Computed values

At the DFT (PBEsol) level, La1 Li1 S2 [R-3m, no. 166] shows a Θ_D (elastic) of 282.2 K.